Computed values

When the reaction C5H7O2* + H2O → Hacac + OH* at a full inhibitor layer of acetylacetone (enol) (bound by Hacac + OH* → C5H7O2* + H2O; 2.8 per nm²) on wurtzite CoO(0001) with 5.7 bridging OH per nm² (a model of native cobalt oxide) (simulation cell cross-section 1.40 nm²) is calculated with HSE06-D3(BJ)//r2SCAN+rVV10 (remark: r2SCAN+rVV10 missed its lab check on layers' densities and losses), the reaction energy (from the separated reactants to the adsorbed products) is 0.63 eV, the reaction energy (from the separated reactants to the separated products) is 1.11 eV, the reaction energy (from the separated reactants to the separated products, with the surface annealed) is 0.95 eV and the desorption energy of the gaseous product is 0.48 eV.
When the reaction IrO(chd)* → Ir(chd)* + O* on Ir(211) (chd: 1,3-cyclohexadiene) is calculated with rev-vdW-DF2 (remark: the saddle has no imaginary mode on a rigid slab), the Ir-O distance in the transition state (breaking bond) is 2.28 Å, the net Bader charge on the adsorbate in the transition state is -0.60 e and the zero-point correction to the forward barrier is -0.06 eV.
When gaseous Mo(MeCp)⁻ (anion of: (methylcyclopentadienyl)molybdenum) is calculated with ωB97M-V//ωB97X-D3(BJ), the ground-state spin multiplicity is 7.
When a free pair of neutral magnesium and calcium atoms (lowest-energy state found, separate α and β spatial orbitals) is calculated with scalar-relativistic CCSD(T) (remark: unlike r2SCAN's), the net number of unpaired spins (0.125 Å apart) is 0.00, the net number of unpaired spins (0.15 Å apart) is 0.00, the net number of unpaired spins (0.2 Å apart) is 2, the net number of unpaired spins (0.8 Å apart) is 2, the net number of unpaired spins (0.9 Å apart) is 2 and the net number of unpaired spins (1 Å apart) is 2.